DFT results

Si4C3Ge (Pmn21), (010) surface, 11.5 Å film by r2SCAN+D3(BJ) → surface energy σ 1.53 J/m^2
rhombohedral Y3Zr3TaN8 (R-3m), neutral interstitial Ta (Ta_{i}), pure-element reservoirs, 60-atom supercell by DFT-PBEsol (remark: doubtful) → formation energy -0.81 eV
tetragonal VNi2Al3 (P4/mmm), neutral N interstitial (N_{i}), pure-element reservoirs, 24-atom supercell by DFT-r2SCAN (remark: doubtful: two programs disagree under PBEsol) → formation energy -1.67 eV
monoclinic YZr5N6 (C2/m), neutral missing Zr atom (v_{Zr}) (site 2 of 3), calculated in a cell of 36 atoms by DFT-HSE06 → electronic density of states near the Fermi level (within about 0.4 eV) 0.208 states/eV per atom
Ba2Au6ZnGa (R-3m), (10-10) surface, 7.9 Å film by DFT-r2SCAN → surface energy σ 0.66 J/m^2
orthorhombic Te2SeO7 (Pmn21), sheet, 1-layer by HSE06+D3(BJ) → ionization energy 9.14 eV
Heusler ScPd2In(110), film 6.9 angstroms in thickness by DFT-PBEsol → electronic density of states near the Fermi level (within about 0.2 eV) 0.627 states/eV per atom
rhombohedral ScIn2CrO6 (R3), In-site Sn (Sn_{In}) (site 2 of 2), on 1 of 8 sublattice sites by DFT-PBEsol → substitutional energy 0.99 eV